Tm5Zn2Te2 (space group Cmce, orthorhombic)
functional: Meep, on r2SCAN
wire-grid polarizer extinction ratio at 365 nm: 17.3 dB
365 nm transmittance as a wire-grid polarizer: 68 %

PbTe2 (space group R-3m, rhombohedral)
functional: Meep, on r2SCAN
wire-grid polarizer extinction ratio at 365 nm: 24.6 dB
365 nm transmittance as a wire-grid polarizer: 65 %

Sc3Mo4 (space group I4/mmm, tetragonal), gap: HSE06, wavelength: 365, period: 100, width: 30, height: 150
functional: Meep, on PBEsol
wire-grid polarizer extinction ratio at 365 nm: 38.0 dB
365 nm transmittance as a wire-grid polarizer: 66 %

CrO(PO4) (space group Pnma, orthorhombic)
functional: Meep, on r2SCAN+rVV10 with the gap of HSE06
wire-grid polarizer extinction ratio at 365 nm: 0.5 dB
365 nm transmittance as a wire-grid polarizer: 95 %

CuMoO4-III (space group P-1, triclinic)
functional: Meep, on r2SCAN+U with the gap of HSE06
wire-grid polarizer extinction ratio at 365 nm: 3.1 dB
365 nm transmittance as a wire-grid polarizer: 91 %

LaCuO3 (space group Pm-3m, cubic)
functional: Meep, on r2SCAN+U with the gap of HSE06
wire-grid polarizer extinction ratio at 365 nm: 20.8 dB
365 nm transmittance as a wire-grid polarizer: 64 %

TbFeO3 (space group Pnma, orthorhombic), gap: own, wavelength: 365, period: 100, width: 30, height: 150
functional: Meep, on r2SCAN+U
wire-grid polarizer extinction ratio at 365 nm: 5.9 dB
365 nm transmittance as a wire-grid polarizer: 84 %

Sr2Pd4Sn3 (space group P-62m, hexagonal), gap: HSE06, wavelength: 365, period: 100, width: 30, height: 150
functional: Meep, on r2SCAN
wire-grid polarizer extinction ratio at 365 nm: 17.4 dB
365 nm transmittance as a wire-grid polarizer: 63 %

Sr2ZnF2 (space group I4/mmm, tetragonal)
functional: Meep, on r2SCAN
wire-grid polarizer extinction ratio at 365 nm: 7.7 dB
365 nm transmittance as a wire-grid polarizer: 64 %

hcp Tm (space group P6_3/mmc, hexagonal)
functional: Meep, on r2SCAN
wire-grid polarizer extinction ratio at 365 nm: 25.3 dB
365 nm transmittance as a wire-grid polarizer: 68 %

TaRuSi (space group Ima2, orthorhombic)
functional: Meep, on r2SCAN
wire-grid polarizer extinction ratio at 365 nm: 39.0 dB
365 nm transmittance as a wire-grid polarizer: 64 %

Sc2ZnN (space group P6_3/mmc, hexagonal)
functional: Meep, on r2SCAN
wire-grid polarizer extinction ratio at 365 nm: 16.4 dB
365 nm transmittance as a wire-grid polarizer: 67 %

Y3TiN4 (space group Cmmm, orthorhombic)
functional: Meep, on r2SCAN
wire-grid polarizer extinction ratio at 365 nm: 15.1 dB
365 nm transmittance as a wire-grid polarizer: 71 %

V2Cu (space group P2_1/m, monoclinic), gap: HSE06, wavelength: 365, period: 100, width: 30, height: 150
functional: Meep, on r2SCAN
wire-grid polarizer extinction ratio at 365 nm: 36.7 dB
365 nm transmittance as a wire-grid polarizer: 67 %

Rb3Ag2F6 (space group C2/c)
functional: Meep, on r2SCAN with the gap of HSE06
wire-grid polarizer extinction ratio at 365 nm: 0.1 dB
365 nm transmittance as a wire-grid polarizer: 96 %

rocksalt PrN (space group Fm-3m, cubic)
functional: Meep, on r2SCAN+rVV10 with the gap of HSE06
wire-grid polarizer extinction ratio at 365 nm: 12.2 dB
365 nm transmittance as a wire-grid polarizer: 72 %

TlY5Se4 (space group I4/m, tetragonal)
functional: Meep, on r2SCAN
wire-grid polarizer extinction ratio at 365 nm: 13.1 dB
365 nm transmittance as a wire-grid polarizer: 62 %

HgBi2 (space group P-3m1, trigonal), gap: HSE06, wavelength: 365, period: 100, width: 30, height: 150
functional: Meep, on PBEsol
wire-grid polarizer extinction ratio at 365 nm: 21.4 dB
365 nm transmittance as a wire-grid polarizer: 82 %

Sn2Te5 (space group R-3m, rhombohedral)
functional: Meep, on r2SCAN
wire-grid polarizer extinction ratio at 365 nm: 20.5 dB
365 nm transmittance as a wire-grid polarizer: 69 %

Hf2Pd2Au (space group Cmcm, orthorhombic)
functional: Meep, on r2SCAN
wire-grid polarizer extinction ratio at 365 nm: 29.8 dB
365 nm transmittance as a wire-grid polarizer: 65 %

Pd4Au3 (space group Immm, orthorhombic), gap: HSE06, wavelength: 365, period: 100, width: 30, height: 150
functional: Meep, on PBEsol
wire-grid polarizer extinction ratio at 365 nm: 22.7 dB
365 nm transmittance as a wire-grid polarizer: 66 %

Tm2Hg (space group Pnma, orthorhombic)
functional: Meep, on r2SCAN
wire-grid polarizer extinction ratio at 365 nm: 25.2 dB
365 nm transmittance as a wire-grid polarizer: 65 %

CaPd6Sn4 (space group P-6m2, hexagonal)
functional: Meep, on r2SCAN+rVV10
wire-grid polarizer extinction ratio at 365 nm: 21.2 dB
365 nm transmittance as a wire-grid polarizer: 64 %

Er5Al (space group P-62m)
functional: Meep, on r2SCAN+rVV10
wire-grid polarizer extinction ratio at 365 nm: 26.1 dB
365 nm transmittance as a wire-grid polarizer: 68 %

Sc3FeAl3Ge2 (space group P-62m, hexagonal)
functional: Meep, on r2SCAN
wire-grid polarizer extinction ratio at 365 nm: 35.9 dB
365 nm transmittance as a wire-grid polarizer: 65 %

Y3CBi (space group Pm-3m)
functional: Meep, on r2SCAN
wire-grid polarizer extinction ratio at 365 nm: 24.0 dB
365 nm transmittance as a wire-grid polarizer: 67 %

Er5CuS4 (space group I4/m, tetragonal)
functional: Meep, on r2SCAN+rVV10
wire-grid polarizer extinction ratio at 365 nm: 12.7 dB
365 nm transmittance as a wire-grid polarizer: 65 %

PdInSn2 (space group Cmce)
functional: Meep, on r2SCAN+rVV10
wire-grid polarizer extinction ratio at 365 nm: 27.5 dB
365 nm transmittance as a wire-grid polarizer: 72 %

Hf3Al3C5 (space group P6_3/mmc, hexagonal)
functional: Meep, on r2SCAN
wire-grid polarizer extinction ratio at 365 nm: 19.2 dB
365 nm transmittance as a wire-grid polarizer: 71 %

Zn2VO4 (space group Imma, orthorhombic)
functional: Meep, on r2SCAN+rVV10 with the gap of HSE06
wire-grid polarizer extinction ratio at 365 nm: 1.6 dB
365 nm transmittance as a wire-grid polarizer: 92 %

pyrochlore Gd2Ru2O7
functional: Meep, on r2SCAN with the gap of HSE06
wire-grid polarizer extinction ratio at 365 nm: 10.5 dB
365 nm transmittance as a wire-grid polarizer: 78 %

Fe13Zn3 (space group Pm-3m)
functional: Meep, on r2SCAN
wire-grid polarizer extinction ratio at 365 nm: 30.4 dB
365 nm transmittance as a wire-grid polarizer: 68 %